Relaxed structures from a DFT study of Ti on Ge's site in Ge4SeS3 (P-1)

They can include metastable forms and reference structures, such as a clean host or a free molecule. Learned potentials proposed many of the starting structures, and made any amorphous part.

A periodic cell (Ge31S24Se8Ti, charge +2), relaxed in r2SCAN+rVV10 with forces of up to 0.10 eV/Å left:
64
Lattice="2.3529 -11.3034 -0.0003 -11.5463 -0.0593 -0.0006 -3.515 2.8268 -10.6645" pbc="T T T"
Ge -1.209 -7.478 -9.651
Ge -10.258 -4.498 -9.52
Ge -7.971 -1.745 -9.453
Ge -6.907 -7.377 -9.375
S -12.69 -5.024 -9.363
Ge -5.722 0.971 -9.382
Ge -2.2 -1.797 -9.318
Ge -11.503 1.03 -9.293
S -3.519 -7.907 -9.162
Ge -4.507 -4.639 -9.235
S -10.357 -2.128 -9.14
S -8.092 0.644 -9.058
S -9.295 -7.825 -9.048
S -4.543 -2.255 -8.965
S -6.934 -4.97 -8.884
S -13.873 0.549 -8.935
Ti -1.188 -4.962 -7.116
S -10.161 -4.915 -7.062
Se -0.73 -7.588 -7.035
S -10.941 0.615 -6.962
S -5.204 0.623 -6.975
Se -6.339 -7.773 -6.916
S -3.59 -5.149 -6.931
Se -1.555 -2.458 -6.87
Se -7.514 -2.11 -6.908
Ge -3.789 -7.552 -6.749
Ge -9.752 -7.337 -6.743
Ge -10.667 -1.779 -6.729
Ge -8.563 1.006 -6.666
Ge -7.564 -4.573 -6.562
Ge -5.006 -1.785 -6.597
Ge -2.898 1.026 -6.597
Ge -9.882 -9.543 -3.972
Ge -4.145 -9.511 -3.994
Ge -8.842 -1.121 -3.981
Ge -7.7 -6.79 -3.94
Ge -1.958 -6.694 -3.905
Ge -5.322 -3.866 -3.946
Ge -11.115 -3.845 -3.902
Ge -3.089 -1.089 -3.935
Se -10.97 -6.386 -3.759
S -7.514 -9.195 -3.664
S -1.771 -9.103 -3.705
Se -5.186 -6.386 -3.744
S -8.734 -3.526 -3.668
Se -12.122 -0.77 -3.724
Se -6.33 -0.738 -3.748
S -2.965 -3.477 -3.632
S -4.601 -9.171 -1.608
S 1.13 -9.132 -1.615
S -8.103 -6.344 -1.584
S -5.816 -3.516 -1.601
S -9.233 -0.713 -1.596
S -3.496 -0.64 -1.599
S -2.32 -6.305 -1.544
S -0.033 -3.47 -1.542
Ge -6.98 -9.597 -1.333
Ge -1.275 -9.522 -1.341
Ge -10.503 -6.765 -1.296
Ge -4.694 -6.764 -1.271
Ge -8.202 -3.913 -1.302
Ge -2.444 -3.866 -1.276
Ge -11.588 -1.119 -1.264
Ge -5.873 -1.085 -1.245

A periodic cell (Ge31S24Se8Ti, atomic moments summing to 1.6 μB), relaxed in r2SCAN+rVV10:
64
Lattice="2.3529 -11.3034 -0.0003 -11.5463 -0.0593 -0.0006 -3.515 2.8268 -10.6645" pbc="T T T"
Ge -1.149 -7.385 -9.612
Ge -10.318 -4.597 -9.488
Ge -6.873 -7.398 -9.382
Ge -8.019 -1.776 -9.415
Ge -5.7 1.012 -9.377
Ge -2.197 -1.799 -9.293
Ge -11.481 1.013 -9.334
S -12.683 -5.037 -9.241
Ge -4.501 -4.678 -9.22
S -9.247 -7.859 -9.095
S -3.485 -7.875 -9.127
S -10.392 -2.19 -9.109
S -8.084 0.64 -9.07
S -6.947 -4.99 -8.967
S -4.574 -2.26 -9.025
S -13.86 0.592 -9.025
S -10.007 -5.016 -7.063
Se -0.634 -7.659 -7.039
S -10.936 0.624 -6.999
S -5.178 0.613 -7.005
Se -6.356 -7.811 -6.923
S -3.825 -5.113 -6.934
Se -1.644 -2.276 -6.855
Se -7.509 -2.131 -6.912
Ge -9.679 -7.408 -6.755
Ti -1.306 -4.922 -6.815
Ge -3.823 -7.458 -6.729
Ge -10.767 -1.786 -6.712
Ge -4.98 -1.796 -6.676
Ge -8.573 0.987 -6.692
Ge -2.842 1.032 -6.678
Ge -7.537 -4.628 -6.627
Ge -9.92 -9.53 -3.966
Ge -4.166 -9.495 -3.989
Ge -5.325 -3.862 -3.973
Ge -8.865 -1.106 -3.976
Ge -3.09 -1.087 -3.977
Ge -7.702 -6.766 -3.95
Ge -1.904 -6.691 -3.94
Ge -11.11 -3.862 -3.945
S -1.789 -9.087 -3.709
Se -10.925 -6.398 -3.725
Se -5.179 -6.38 -3.727
S -8.741 -3.512 -3.669
S -2.957 -3.482 -3.652
Se -12.128 -0.755 -3.742
Se -6.353 -0.72 -3.73
S -7.552 -9.169 -3.65
S -4.61 -9.17 -1.601
S 1.131 -9.139 -1.593
S -8.081 -6.329 -1.575
S -2.309 -6.302 -1.586
S -5.794 -3.512 -1.603
S -0.022 -3.502 -1.583
S -9.249 -0.691 -1.59
S -3.485 -0.631 -1.609
Ge -6.997 -9.58 -1.304
Ge -1.269 -9.509 -1.324
Ge -8.186 -3.905 -1.295
Ge -2.418 -3.876 -1.298
Ge -11.62 -1.132 -1.262
Ge -10.463 -6.767 -1.218
Ge -4.683 -6.752 -1.244
Ge -5.848 -1.088 -1.242

A periodic cell (Ge31S24Se8Ti, charge +1, atomic moments summing to 0.8 μB), relaxed in r2SCAN+rVV10 with forces of up to 0.19 eV/Å left:
64
Lattice="2.3529 -11.3034 -0.0003 -11.5463 -0.0593 -0.0006 -3.515 2.8268 -10.6645" pbc="T T T"
Ge -1.181 -7.434 -9.607
Ge -10.291 -4.551 -9.477
Ge -6.873 -7.385 -9.376
Ge -7.99 -1.763 -9.432
Ge -5.712 0.991 -9.376
S -12.714 -5.011 -9.322
Ge -2.194 -1.794 -9.302
Ge -11.48 1.017 -9.309
Ge -4.51 -4.65 -9.222
S -9.245 -7.852 -9.069
S -3.494 -7.892 -9.128
S -10.37 -2.165 -9.109
S -8.092 0.642 -9.064
S -4.56 -2.246 -9.004
S -13.863 0.575 -8.976
S -6.948 -4.976 -8.911
S -10.077 -4.986 -7.056
Se -0.654 -7.633 -7.028
Ti -1.239 -4.926 -7.011
S -10.938 0.62 -6.974
S -5.2 0.619 -6.989
Se -6.339 -7.786 -6.915
S -3.707 -5.117 -6.941
Se -1.604 -2.337 -6.857
Se -7.522 -2.11 -6.907
Ge -3.808 -7.493 -6.723
Ge -9.69 -7.388 -6.743
Ge -10.719 -1.78 -6.703
Ge -8.564 1 -6.68
Ge -7.567 -4.591 -6.585
Ge -4.992 -1.795 -6.647
Ge -2.879 1.032 -6.64
Ge -9.9 -9.544 -3.973
Ge -4.16 -9.511 -3.991
Ge -7.696 -6.781 -3.953
Ge -5.318 -3.868 -3.959
Ge -8.854 -1.107 -3.977
Ge -1.933 -6.702 -3.933
Ge -11.113 -3.87 -3.926
Ge -3.091 -1.091 -3.946
Se -10.947 -6.409 -3.756
S -7.534 -9.183 -3.664
S -1.784 -9.099 -3.713
Se -5.175 -6.389 -3.746
S -8.747 -3.515 -3.671
Se -12.123 -0.771 -3.732
Se -6.34 -0.737 -3.739
S -2.962 -3.48 -3.634
S -4.611 -9.17 -1.606
S 1.126 -9.135 -1.609
S -8.095 -6.343 -1.586
S -2.31 -6.301 -1.579
S -5.817 -3.515 -1.605
S -0.03 -3.478 -1.574
S -9.244 -0.701 -1.592
S -3.493 -0.635 -1.596
Ge -6.992 -9.585 -1.322
Ge -1.277 -9.517 -1.335
Ge -10.492 -6.767 -1.283
Ge -4.686 -6.755 -1.268
Ge -8.2 -3.918 -1.297
Ge -2.434 -3.87 -1.284
Ge -11.607 -1.121 -1.264
Ge -5.865 -1.087 -1.242

A periodic cell (Ge31S24Se8Ti, charge -2), relaxed in r2SCAN+rVV10 with forces of up to 0.13 eV/Å left:
64
Lattice="2.3529 -11.3034 -0.0003 -11.5463 -0.0593 -0.0006 -3.515 2.8268 -10.6645" pbc="T T T"
Ge -6.813 -7.445 -9.428
Ge -7.966 -1.839 -9.422
Ge -11.435 0.988 -9.365
Ge -5.619 1.037 -9.369
Ge -1.107 -7.143 -9.288
Ge -4.396 -4.678 -9.25
Ge -13.675 -1.894 -9.306
Ge -10.479 -4.645 -9.217
S -9.186 -7.894 -9.093
S -3.436 -7.828 -9.065
S -6.847 -5.028 -9.092
S -13.814 0.587 -9.092
S -8.017 0.597 -9.091
S -4.522 -2.255 -9.039
S -10.366 -2.223 -9.031
S -12.763 -4.902 -8.46
S -9.672 -5.077 -6.979
S -10.844 0.609 -7.015
S -5.086 0.614 -7.014
Se -6.326 -7.859 -6.939
Se -0.561 -7.78 -6.913
S -4.104 -5.083 -6.862
Se -7.466 -2.196 -6.935
Se -1.67 -1.942 -6.79
Ge -9.581 -7.471 -6.716
Ge -3.808 -7.459 -6.66
Ge -7.308 -4.735 -6.713
Ge -10.686 -1.789 -6.661
Ge -4.948 -1.792 -6.686
Ge -8.49 0.945 -6.717
Ge -2.709 1.005 -6.712
Ti -2.054 -4.242 -5.853
Ge -1.737 -6.242 -4.21
Ge -11.565 -4.194 -4.241
Ge -9.918 -9.542 -3.958
Ge -4.004 -9.505 -3.998
Ge -5.617 -3.806 -3.98
Ge -8.87 -1.258 -3.967
Ge -3.249 -0.864 -3.974
Ge -7.71 -6.819 -3.939
Se -10.875 -6.491 -3.756
S -3.188 -3.34 -3.848
S -1.682 -9.261 -3.704
S -7.527 -9.219 -3.673
Se -5.244 -6.359 -3.738
S -8.646 -3.585 -3.692
Se -12.195 -0.74 -3.745
Se -6.362 -0.743 -3.718
S -2.33 -6.184 -1.801
S -0.186 -3.528 -1.793
S -4.569 -9.174 -1.626
S 1.156 -9.138 -1.579
S -8.106 -6.369 -1.561
S -5.825 -3.545 -1.572
S -9.265 -0.748 -1.609
S -3.495 -0.702 -1.554
Ge -1.269 -9.537 -1.397
Ge -8.262 -3.91 -1.39
Ge -2.517 -3.833 -1.399
Ge -6.981 -9.61 -1.328
Ge -4.65 -6.749 -1.302
Ge -11.664 -1.189 -1.305
Ge -10.481 -6.785 -1.23
Ge -5.867 -1.119 -1.223

A periodic cell (Ge31S24Se8Ti, charge -2, atomic moments summing to 1.5 μB), relaxed in r2SCAN+rVV10 with forces of up to 0.10 eV/Å left:
64
Lattice="2.3529 -11.3034 -0.0003 -11.5463 -0.0593 -0.0006 -3.515 2.8268 -10.6645" pbc="T T T"
Ge -6.816 -7.44 -9.425
Ge -7.995 -1.822 -9.403
Ge -11.444 0.999 -9.37
Ge -5.635 1.058 -9.364
Ge -1.092 -7.196 -9.299
Ge -13.684 -1.875 -9.305
Ge -10.453 -4.654 -9.225
Ge -4.428 -4.689 -9.239
S -9.19 -7.883 -9.096
S -3.432 -7.829 -9.054
S -6.868 -5.031 -9.079
S -4.544 -2.244 -9.078
S -13.815 0.596 -9.076
S -8.033 0.612 -9.076
S -10.373 -2.224 -9.03
S -12.734 -4.949 -8.505
S -9.688 -5.072 -6.968
S -10.877 0.627 -7.016
S -5.106 0.627 -7.017
Se -6.342 -7.855 -6.937
Se -0.55 -7.772 -6.901
S -4.153 -5.038 -6.861
Se -7.46 -2.194 -6.923
Se -1.713 -1.947 -6.804
Ge -9.573 -7.471 -6.718
Ge -7.313 -4.729 -6.68
Ge -10.752 -1.772 -6.654
Ge -4.948 -1.779 -6.738
Ge -8.522 0.953 -6.701
Ge -2.721 1.001 -6.686
Ge -3.831 -7.408 -6.648
Ti -1.952 -4.367 -5.951
Ge -11.521 -4.151 -4.15
Ge -1.768 -6.313 -4.142
Ge -9.927 -9.529 -3.961
Ge -3.99 -9.506 -3.992
Ge -5.566 -3.82 -3.984
Ge -8.868 -1.25 -3.957
Ge -3.22 -0.879 -3.961
Ge -7.714 -6.791 -3.947
Se -5.218 -6.361 -3.753
S -3.148 -3.363 -3.831
Se -12.182 -0.747 -3.765
S -1.667 -9.255 -3.681
S -7.534 -9.197 -3.688
Se -10.835 -6.513 -3.743
S -8.669 -3.576 -3.668
Se -6.355 -0.747 -3.722
S -2.33 -6.19 -1.802
S -0.188 -3.541 -1.81
S -4.576 -9.178 -1.631
S 1.171 -9.16 -1.573
S -8.076 -6.368 -1.563
S -5.81 -3.554 -1.581
S -9.267 -0.727 -1.604
S -3.469 -0.705 -1.553
Ge -2.563 -3.813 -1.464
Ge -1.256 -9.537 -1.377
Ge -8.252 -3.913 -1.374
Ge -6.994 -9.59 -1.342
Ge -4.663 -6.756 -1.319
Ge -11.661 -1.178 -1.33
Ge -10.456 -6.794 -1.247
Ge -5.847 -1.134 -1.236

A periodic cell (Ge31S24Se8Ti, charge -1, atomic moments summing to 2 μB), relaxed in r2SCAN+rVV10 with forces of up to 0.16 eV/Å left:
64
Lattice="2.3529 -11.3034 -0.0003 -11.5463 -0.0593 -0.0006 -3.515 2.8268 -10.6645" pbc="T T T"
Ge -6.817 -7.44 -9.421
Ge -7.996 -1.82 -9.408
Ge -11.437 0.996 -9.363
Ge -1.085 -7.214 -9.291
Ge -13.671 -1.872 -9.316
Ge -5.652 1.073 -9.349
Ge -10.438 -4.663 -9.22
Ge -4.419 -4.668 -9.236
S -9.2 -7.883 -9.094
S -6.855 -5.03 -9.065
S -4.528 -2.233 -9.093
S -13.809 0.582 -9.069
S -8.048 0.615 -9.088
S -3.442 -7.806 -9.033
S -10.377 -2.223 -9.031
S -12.708 -4.976 -8.494
S -9.681 -5.073 -6.954
S -10.896 0.626 -7.007
S -5.121 0.62 -7.014
Se -6.364 -7.824 -6.929
Se -0.544 -7.808 -6.897
S -4.108 -5.036 -6.852
Se -7.461 -2.166 -6.933
Se -1.705 -2.008 -6.812
Ge -9.572 -7.48 -6.72
Ge -3.857 -7.403 -6.653
Ge -7.313 -4.698 -6.681
Ge -10.757 -1.771 -6.675
Ge -4.945 -1.785 -6.75
Ge -8.532 0.97 -6.723
Ge -2.738 0.97 -6.688
Ti -1.875 -4.443 -5.952
Ge -1.842 -6.631 -4.06
Ge -11.204 -4.011 -4.077
Ge -5.448 -3.881 -4.058
Ge -3.123 -1.004 -4.061
Ge -9.917 -9.535 -3.972
Ge -4.159 -9.48 -3.995
Ge -7.709 -6.786 -3.962
Ge -8.925 -1.11 -3.994
S -3.013 -3.468 -3.855
Se -12.144 -0.76 -3.75
Se -6.391 -0.721 -3.772
S -7.542 -9.182 -3.671
S -1.787 -9.063 -3.723
Se -10.889 -6.478 -3.69
Se -5.2 -6.396 -3.741
S -8.834 -3.524 -3.731
S -2.335 -6.259 -1.721
S -5.845 -3.53 -1.672
S -0.109 -3.513 -1.739
S -3.509 -0.645 -1.663
S -4.62 -9.172 -1.609
S 1.138 -9.155 -1.593
S -8.085 -6.343 -1.578
S -9.28 -0.71 -1.609
Ge -8.256 -3.919 -1.353
Ge -2.484 -3.865 -1.444
Ge -7.027 -9.582 -1.294
Ge -1.267 -9.514 -1.347
Ge -4.7 -6.751 -1.263
Ge -11.664 -1.145 -1.274
Ge -5.875 -1.106 -1.296
Ge -10.461 -6.79 -1.199

A periodic cell (Ge31S24Se8Ti, charge +2), relaxed in r2SCAN+rVV10:
64
Lattice="2.3529 -11.3034 -0.0003 -11.5463 -0.0593 -0.0006 -3.515 2.8268 -10.6645" pbc="T T T"
Ge -6.93 -7.262 -9.682
Ge -2.416 -1.691 -9.621
Ge -4.524 -4.592 -9.515
Ge -8.006 -1.796 -9.439
Ge -11.611 1.108 -9.372
Ge -10.094 -4.671 -9.311
Ge -5.623 0.871 -9.303
S -2.99 -8.013 -9.105
S -12.4 -5.447 -9.095
S -6.905 -4.951 -9.115
S -10.376 -2.256 -9.1
S -4.683 -2.191 -9.115
S -8.045 0.629 -9.089
Ti -12.127 -7.833 -8.966
S -9.595 -7.777 -9.048
S -14.034 0.917 -9.021
Se -6.315 -7.769 -7.188
S -3.874 -5.089 -7.161
Se -1.781 -2.137 -7.131
S -11.006 0.657 -7.08
S -9.662 -5.021 -6.925
Se -7.519 -2.161 -6.932
S -5.191 0.558 -6.91
Ge -3.785 -7.464 -6.841
Ge -1.553 -4.669 -6.824
Ge -10.842 -1.758 -6.771
Ge -8.614 1.038 -6.769
Ge -7.276 -4.665 -6.675
Ge -5.012 -1.857 -6.673
Se -0.583 -7.77 -6.579
Ge -9.527 -7.385 -6.632
Ge -2.857 0.907 -6.601
Ge -7.701 -6.758 -3.95
Ge -5.301 -3.88 -3.995
Ge -8.833 -1.147 -4.023
Ge -3.091 -1.102 -3.986
Ge -9.966 -9.496 -3.937
Ge -4.165 -9.527 -3.941
Ge -11.081 -3.86 -3.931
Ge -1.979 -6.686 -3.822
Se -5.18 -6.411 -3.798
Se -12.14 -0.731 -3.784
S -7.579 -9.153 -3.681
S -8.7 -3.545 -3.664
S -2.922 -3.494 -3.703
Se -6.328 -0.752 -3.745
Se -10.989 -6.367 -3.611
S -1.817 -9.111 -3.54
S -9.252 -0.697 -1.652
S -4.693 -9.172 -1.569
S 1.118 -9.124 -1.555
S -8.059 -6.365 -1.578
S -5.765 -3.555 -1.613
S -0.037 -3.406 -1.557
S -3.463 -0.694 -1.615
S -2.346 -6.286 -1.497
Ge -7.074 -9.59 -1.364
Ge -1.232 -9.619 -1.257
Ge -4.754 -6.722 -1.271
Ge -8.155 -3.923 -1.318
Ge -2.451 -3.829 -1.309
Ge -5.852 -1.152 -1.274
Ge -11.631 -1.051 -1.331
Ge -10.411 -6.779 -1.189

A periodic cell (Ge31S24Se8Ti, atomic moments summing to 1.5 μB), relaxed in r2SCAN+rVV10:
64
Lattice="2.3529 -11.3034 -0.0003 -11.5463 -0.0593 -0.0006 -3.515 2.8268 -10.6645" pbc="T T T"
Ti -1.319 -7.235 -9.971
Ge -6.821 -7.459 -9.42
Ge -10.329 -4.611 -9.4
Ge -4.515 -4.613 -9.353
Ge -13.746 -1.86 -9.397
Ge -8.018 -1.802 -9.405
Ge -5.722 1.045 -9.414
Ge -11.405 0.955 -9.317
S -3.546 -7.874 -9.177
S -12.694 -4.936 -9.164
S -9.174 -7.911 -9.1
S -6.902 -5.033 -9.064
S -10.387 -2.196 -9.075
S -4.599 -2.196 -9.078
S -13.796 0.551 -9.091
S -8.105 0.599 -9.076
Se -0.614 -7.758 -7.417
S -9.788 -5.047 -7.05
S -5.157 0.649 -7.064
S -3.959 -5.047 -7.019
S -10.908 0.589 -6.952
Se -6.337 -7.825 -6.921
Se -7.503 -2.172 -6.916
Se -1.734 -2.127 -6.899
Ge -9.752 -7.451 -6.787
Ge -3.794 -7.445 -6.783
Ge -1.563 -4.682 -6.772
Ge -2.799 1.117 -6.782
Ge -7.411 -4.71 -6.712
Ge -10.767 -1.82 -6.701
Ge -4.98 -1.744 -6.722
Ge -8.527 0.964 -6.705
Ge -5.302 -3.87 -3.962
Ge -8.809 -1.172 -4.027
Ge -3.064 -1.076 -3.95
Ge -9.895 -9.538 -3.882
Ge -4.17 -9.51 -3.917
Ge -7.7 -6.788 -3.914
Ge -1.95 -6.703 -3.901
Ge -11.106 -3.866 -3.914
Se -10.975 -6.4 -3.689
Se -5.182 -6.405 -3.726
S -8.713 -3.56 -3.651
Se -6.315 -0.737 -3.739
S -1.799 -9.107 -3.613
S -2.932 -3.479 -3.638
Se -12.101 -0.731 -3.598
S -7.539 -9.193 -3.542
S -8.076 -6.337 -1.554
S -5.78 -3.53 -1.594
S -9.161 -0.766 -1.625
S -3.484 -0.661 -1.586
S -4.673 -9.186 -1.525
S 1.135 -9.109 -1.469
S -2.336 -6.289 -1.541
S -0.034 -3.433 -1.515
Ge -8.168 -3.917 -1.283
Ge -2.443 -3.85 -1.26
Ge -7.021 -9.713 -1.236
Ge -1.296 -9.561 -1.238
Ge -10.451 -6.694 -1.174
Ge -4.723 -6.74 -1.208
Ge -5.853 -1.115 -1.236
Ge -11.499 -1.089 -1.15

A periodic cell (Ge31S24Se8Ti, charge -2, atomic moments summing to 1.4 μB), relaxed in r2SCAN+rVV10 with forces of up to 0.12 eV/Å left:
64
Lattice="2.3529 -11.3034 -0.0003 -11.5463 -0.0593 -0.0006 -3.515 2.8268 -10.6645" pbc="T T T"
Ti -1.404 -7.115 -10.027
Ge -5.7 1.047 -9.481
Ge -6.785 -7.495 -9.408
Ge -10.29 -4.629 -9.437
Ge -13.707 -1.876 -9.396
Ge -7.995 -1.812 -9.426
Ge -4.471 -4.667 -9.336
Ge -11.373 0.941 -9.324
S -3.598 -7.892 -9.174
S -12.673 -4.866 -9.175
S -9.133 -7.935 -9.081
S -10.361 -2.196 -9.073
S -4.56 -2.238 -9.07
S -13.763 0.539 -9.095
S -8.101 0.585 -9.09
S -6.866 -5.061 -9.048
Se -0.614 -7.732 -7.488
S -9.764 -5.066 -7.057
S -5.13 0.63 -7.092
S -3.914 -5.086 -7.003
Se -6.307 -7.856 -6.89
Se -7.477 -2.185 -6.922
Se -1.713 -2.124 -6.88
S -10.887 0.57 -6.946
Ge -9.748 -7.479 -6.79
Ge -3.754 -7.509 -6.782
Ge -1.524 -4.688 -6.776
Ge -2.782 1.138 -6.813
Ge -7.401 -4.726 -6.697
Ge -10.735 -1.831 -6.702
Ge -4.953 -1.753 -6.721
Ge -8.507 0.933 -6.715
Ge -1.925 -6.719 -3.977
Ge -4.154 -9.485 -3.916
Ge -7.717 -6.822 -3.855
Ge -5.302 -3.884 -3.915
Ge -11.146 -3.839 -3.89
Ge -8.853 -1.12 -3.947
Ge -3.045 -1.059 -3.883
Ge -10.001 -9.468 -3.823
Se -10.946 -6.408 -3.823
Se -6.329 -0.738 -3.766
S -1.745 -9.125 -3.731
Se -5.187 -6.42 -3.695
S -8.726 -3.524 -3.672
S -2.928 -3.475 -3.614
Se -12.103 -0.667 -3.499
S -7.652 -9.205 -3.402
S -4.495 -9.223 -1.586
S -2.267 -6.36 -1.601
S 0.014 -3.601 -1.564
S -5.807 -3.525 -1.578
S -3.539 -0.617 -1.565
S 0.972 -8.987 -1.461
S -8.147 -6.301 -1.547
S -9.118 -0.8 -1.549
Ge -1.45 -9.464 -1.329
Ge 0.96 -6.497 -1.291
Ge -8.217 -3.881 -1.314
Ge -2.314 -3.924 -1.267
Ge -5.902 -1.087 -1.264
Ge -4.635 -6.893 -1.218
Ge -7.383 -9.849 -1.065
Ge -11.462 -0.751 -1.04

A periodic cell (Ge31S24Se8Ti, charge -2, atomic moments summing to 2.5 μB), relaxed in r2SCAN+rVV10 with forces of up to 0.12 eV/Å left:
64
Lattice="2.3529 -11.3034 -0.0003 -11.5463 -0.0593 -0.0006 -3.515 2.8268 -10.6645" pbc="T T T"
Ti -1.306 -7.204 -10.09
Ge -6.728 -7.492 -9.394
Ge -10.295 -4.636 -9.39
Ge -13.703 -1.882 -9.379
Ge -7.986 -1.795 -9.402
Ge -5.667 1.068 -9.416
Ge -4.461 -4.659 -9.331
Ge -11.342 0.942 -9.31
S -3.518 -7.886 -9.164
S -12.658 -4.93 -9.177
S -9.077 -7.942 -9.077
S -6.856 -5.058 -9.053
S -10.355 -2.196 -9.069
S -4.562 -2.219 -9.07
S -13.751 0.533 -9.096
S -8.082 0.603 -9.079
Se -0.566 -7.758 -7.479
S -5.133 0.646 -7.059
S -9.757 -5.08 -7.028
S -3.908 -5.088 -6.991
Se -6.279 -7.854 -6.876
Se -7.476 -2.193 -6.905
Se -1.71 -2.153 -6.869
S -10.883 0.576 -6.941
Ge -9.71 -7.505 -6.768
Ge -3.715 -7.509 -6.758
Ge -1.518 -4.732 -6.773
Ge -2.75 1.12 -6.801
Ge -7.379 -4.747 -6.699
Ge -10.74 -1.836 -6.698
Ge -4.95 -1.751 -6.725
Ge -8.486 0.931 -6.699
Ge -5.336 -3.855 -3.961
Ge -8.824 -1.16 -4.023
Ge -9.964 -9.482 -3.89
Ge -4.212 -9.467 -3.927
Ge -7.766 -6.768 -3.921
Ge -2.018 -6.657 -3.925
Ge -11.142 -3.834 -3.919
Ge -3.076 -1.048 -3.945
Se -6.324 -0.719 -3.761
Se -11.009 -6.376 -3.708
Se -5.214 -6.393 -3.721
S -8.725 -3.557 -3.658
S -1.835 -9.069 -3.648
S -2.946 -3.458 -3.644
Se -12.115 -0.694 -3.621
S -7.614 -9.173 -3.509
S -8.126 -6.341 -1.552
S -5.811 -3.526 -1.592
S -9.168 -0.784 -1.634
S -3.511 -0.642 -1.582
S -4.746 -9.176 -1.534
S 1.052 -9.071 -1.462
S -2.379 -6.284 -1.541
S -0.063 -3.421 -1.527
Ge -1.366 -9.52 -1.265
Ge -8.223 -3.925 -1.286
Ge -2.473 -3.845 -1.265
Ge -5.883 -1.101 -1.251
Ge -7.123 -9.744 -1.172
Ge -4.786 -6.741 -1.203
Ge 1.017 -6.604 -1.192
Ge -11.522 -1.032 -1.159

A periodic cell (Ge31S24Se8Ti, charge -1, atomic moments summing to 0.8 μB), relaxed in r2SCAN+rVV10:
64
Lattice="2.3529 -11.3034 -0.0003 -11.5463 -0.0593 -0.0006 -3.515 2.8268 -10.6645" pbc="T T T"
Ti -1.456 -7.139 -10.031
Ge -5.718 1.006 -9.48
Ge -6.823 -7.473 -9.423
Ge -10.302 -4.613 -9.435
Ge -4.503 -4.641 -9.351
Ge -13.728 -1.869 -9.397
Ge -8.013 -1.814 -9.43
Ge -11.39 0.944 -9.322
S -3.571 -7.913 -9.18
S -12.686 -4.915 -9.174
S -9.166 -7.915 -9.106
S -6.892 -5.044 -9.054
S -10.383 -2.198 -9.078
S -4.582 -2.222 -9.076
S -13.779 0.54 -9.1
S -8.108 0.583 -9.093
Se -0.645 -7.726 -7.489
S -9.782 -5.05 -7.062
S -5.144 0.634 -7.097
S -3.94 -5.068 -7.014
Se -6.339 -7.848 -6.912
Se -7.499 -2.18 -6.921
Se -1.725 -2.124 -6.884
S -10.893 0.578 -6.949
Ge -9.77 -7.455 -6.809
Ge -3.799 -7.471 -6.775
Ge -1.548 -4.683 -6.768
Ge -2.796 1.14 -6.816
Ge -7.414 -4.715 -6.698
Ge -10.749 -1.828 -6.703
Ge -4.975 -1.753 -6.721
Ge -8.513 0.937 -6.714
Ge -1.908 -6.72 -3.966
Ge -8.845 -1.126 -3.966
Ge -4.124 -9.507 -3.915
Ge -7.694 -6.83 -3.858
Ge -5.288 -3.898 -3.911
Ge -11.137 -3.831 -3.879
Ge -3.043 -1.066 -3.889
Ge -9.942 -9.491 -3.848
Se -10.938 -6.392 -3.797
Se -6.327 -0.752 -3.758
S -1.716 -9.131 -3.733
Se -5.17 -6.436 -3.693
S -8.722 -3.521 -3.657
S -2.917 -3.477 -3.61
Se -12.1 -0.676 -3.481
S -7.596 -9.212 -3.419
S -4.425 -9.237 -1.565
S -2.255 -6.35 -1.593
S -5.794 -3.536 -1.572
S -3.538 -0.616 -1.567
S 1.027 -8.991 -1.474
S -8.124 -6.302 -1.543
S 0.007 -3.564 -1.542
S -9.128 -0.787 -1.541
Ge -1.46 -9.474 -1.334
Ge 0.994 -6.52 -1.271
Ge -8.196 -3.888 -1.3
Ge -2.325 -3.918 -1.258
Ge -5.89 -1.102 -1.252
Ge -4.614 -6.885 -1.21
Ge -7.282 -9.831 -1.073
Ge -11.439 -0.793 -1.025

A periodic cell (Ge31S24Se8Ti, charge -1, atomic moments summing to 2 μB), relaxed in r2SCAN+rVV10 with forces of up to 0.10 eV/Å left:
64
Lattice="2.3529 -11.3034 -0.0003 -11.5463 -0.0593 -0.0006 -3.515 2.8268 -10.6645" pbc="T T T"
Ti -1.301 -7.193 -10.078
Ge -6.754 -7.493 -9.391
Ge -10.314 -4.621 -9.404
Ge -13.718 -1.873 -9.397
Ge -7.996 -1.8 -9.41
Ge -5.696 1.06 -9.42
Ge -4.468 -4.652 -9.328
Ge -11.373 0.942 -9.314
S -3.534 -7.879 -9.174
S -12.678 -4.919 -9.183
S -9.102 -7.938 -9.073
S -6.862 -5.061 -9.055
S -10.361 -2.193 -9.069
S -4.568 -2.223 -9.072
S -13.772 0.541 -9.097
S -8.091 0.6 -9.079
Se -0.585 -7.744 -7.484
S -9.764 -5.06 -7.055
S -5.135 0.645 -7.067
S -3.914 -5.077 -7
Se -6.28 -7.846 -6.887
Se -7.481 -2.184 -6.921
Se -1.723 -2.135 -6.891
S -10.889 0.578 -6.949
Ge -9.735 -7.475 -6.784
Ge -3.725 -7.497 -6.785
Ge -1.527 -4.694 -6.782
Ge -2.776 1.141 -6.801
Ge -7.392 -4.727 -6.714
Ge -10.753 -1.828 -6.697
Ge -4.954 -1.748 -6.724
Ge -8.506 0.943 -6.706
Ge -5.32 -3.865 -3.956
Ge -8.821 -1.169 -4.032
Ge -9.95 -9.501 -3.862
Ge -4.22 -9.49 -3.903
Ge -7.718 -6.8 -3.899
Ge -1.982 -6.681 -3.903
Ge -11.129 -3.846 -3.921
Ge -3.078 -1.057 -3.944
Se -6.326 -0.727 -3.751
Se -10.994 -6.386 -3.721
Se -5.195 -6.401 -3.703
S -8.727 -3.564 -3.664
S -1.848 -9.085 -3.626
S -2.95 -3.465 -3.635
Se -12.118 -0.705 -3.601
S -7.604 -9.195 -3.481
S -8.113 -6.335 -1.555
S -5.799 -3.526 -1.594
S -9.159 -0.791 -1.637
S -3.509 -0.638 -1.585
S -4.731 -9.193 -1.518
S 1.057 -9.075 -1.463
S -2.345 -6.286 -1.539
S -0.04 -3.421 -1.531
Ge -8.2 -3.911 -1.293
Ge -2.436 -3.841 -1.258
Ge -1.358 -9.526 -1.25
Ge -4.741 -6.766 -1.19
Ge 1.039 -6.6 -1.206
Ge -5.876 -1.103 -1.248
Ge -11.506 -1.029 -1.153
Ge -7.119 -9.763 -1.148
